Calculated properties

| Formula | Space group | Case | Theory | Remark | Result |
|---|---|---|---|---|---|
| InSb | Pmna | - | optB86b-vdW | - | DOS near EF (about ±0.4 eV) 0.528 states/eV per atom |
| orthorhombic BaGa6 | Cmcm, #63 | - | r²SCAN | - | DOS near EF (about ±0.4 eV) 0.300 states/eV per atom |
| trigonal MoVSeTe3 | P3m1, #156 | - | rVV10 | - | DOS near EF (about ±0.4 eV) 0.427 states/eV per atom; spin polarisation near the Fermi level -13.24 %; maximum local spin moment 0.916 Bohr magnetons |
| trigonal Co6NiTi2Si2 | P3m1, #156 | - | PBEsol | - | DOS near EF (about ±0.4 eV) 1.017 states/eV per atom |
| trigonal VWS3Se | P3m1, #156 | at p = 6 GPa | r2SCAN+D3(BJ) | - | DOS near EF (about ±0.4 eV) 0.189 states/eV per atom; spin polarisation near the Fermi level -49.86 %; maximum local spin moment 0.863 Bohr magnetons |
| tetragonal Sc4ZrTaCo6 | I4/mmm, #139 | - | HSE06 | - | DOS near EF (about ±0.4 eV) 0.336 states/eV per atom; spin polarisation near the Fermi level 33.09 %; maximum local spin moment 1.609 Bohr magnetons |
| orthorhombic Sc4AsTeSeS | Imma, #74 | Imma ordering, 50% unlike pairs | LDA | - | DOS near EF (about ±0.4 eV) 0.444 states/eV per atom; energy relative to the P2/m ordering 0.438 meV atom⁻¹ |
| triclinic FePt3Ni2 | P-1, #2 | P-1-ordered | r²SCAN | - | DOS near EF (about ±0.4 eV) 0.765 states/eV per atom; spin polarisation near the Fermi level -56.09 %; maximum local spin moment 3.388 Bohr magnetons; energy relative to the C2/m ordering -17.14 meV atom⁻¹ |
| VZrPt2S8 | P3m1 | at 0.5 GPa | MVS | - | DOS near EF (about ±0.4 eV) 0.259 states/eV per atom; spin polarisation near the Fermi level 73.13 %; maximum local spin moment 1.287 Bohr magnetons |
| trigonal Pt2PdMn3 | P3m1, #156 | (11-20)-layered antiferromagnetic order | HSE06 | - | DOS near EF (about ±0.4 eV) 0.360 states/eV per atom; maximum local spin moment 4.386 Bohr magnetons; energy relative to the FM-initialized state -191.1 meV per Mn atom |
| tetragonal Ti2TaNbNi2Al10 | I4/mmm, #139 | - | HISS | - | DOS near EF (about ±0.4 eV) 0.309 states/eV per atom; spin polarisation near the Fermi level -40.52 %; maximum local spin moment 1.385 Bohr magnetons |
| Fe2Co2Ni5Au3 | Cm | - | HISS | - | DOS near EF (about ±0.4 eV) 0.191 states/eV per atom; spin polarisation near the Fermi level 6.03 %; maximum local spin moment 3.330 Bohr magnetons |
| monoclinic ZrTa6C7 | C2/m, #12 | - | PBEsol | - | DOS near EF (about ±0.4 eV) 0.294 states/eV per atom |
| tetragonal Rh6CoNiAl8 | I4/mmm, #139 | - | HSE06 | - | DOS near EF (about ±0.4 eV) 0.234 states/eV per atom |
| Zr5TaRu8Ga2 | P2/m | - | HSE06 | - | DOS near EF (about ±0.4 eV) 0.224 states/eV per atom |
| monoclinic CrTa4ZrB6 | P2/m, #10 | - | optB86b-vdW | - | DOS near EF (about ±0.4 eV) 0.301 states/eV per atom |
| tetragonal WMo4Si3 | I4/mcm, #140 | under +2.25% shear between [100] and [001] | LAK | - | DOS near EF (about ±0.4 eV) 0.591 states/eV per atom |
| orthorhombic Ti3Pd4Si4 | Immm, #71 | - | HSE06 | doubtful: the average over energy may be far from the value at the Fermi level itself, and can even change the other way | DOS near EF (about ±0.4 eV) 0.305 states/eV per atom |
| rhombohedral MnFeCo4Ga2 | R-3m, #166 | R-3m ordering, 50% unlike pairs | r2SCAN+rVV10 | - | DOS near EF (about ±0.4 eV) 0.595 states/eV per atom; spin polarisation near the Fermi level -15.84 %; maximum local spin moment 3.315 Bohr magnetons |
| Os9O10 | P-1 | on the lattice of Fe9O10 | vdW-DF-C09 | - | DOS near EF (about ±0.4 eV) 0.543 states/eV per atom |
| monoclinic Nb2CrMn3Ni6 | C2/m, #12 | - | r²SCAN | - | DOS near EF (about ±0.4 eV) 0.808 states/eV per atom; spin polarisation near the Fermi level -11.24 %; maximum local spin moment 3.495 Bohr magnetons |
| tetragonal ZrCo2SiGe | I4mm, #107 | - | r²SCAN | - | DOS near EF (about ±0.4 eV) 0.557 states/eV per atom |
| tetragonal Pu4LuCo3 | I4/mcm, #140 | - | PBEsol+SOC | - | DOS near EF (about ±0.4 eV) 2.627 states/eV per atom; maximum local spin moment 4.442 Bohr magnetons; maximum magnitude of the site-projected orbital moment 1.927 Bohr magnetons |
| tetragonal Hf4NiGa | P4/mcc, #124 | - | HISS+SOC | - | DOS near EF (about ±0.4 eV) 0.763 states/eV per atom |